{"compound": "MnAu4(121) slab", "space_group": "No. 87", "method": "RPBE", "DFT-RPBE adsorption energy E_ads of O [eV]": 1.38, "ΔE_OH* (RPBE) [eV]": 0.16, "ΔE(*O) − ΔE(*OH) (GGA-RPBE) [eV]": 1.22}
{"compound": "Y2PdAg", "space_group": "Fm-3m", "system": "(110) surface", "method": "RPBE", "DFT-RPBE adsorption energy E_ads of O [eV]": -2.37}